DFT results

[DFT-HSE06] InFeF6 (P-1), -1% uniaxial strain along [11-20] (remark: doubtful: two programs disagree under PBEsol): a = 5.416 Å, unit-cell edge length b = 5.440 Å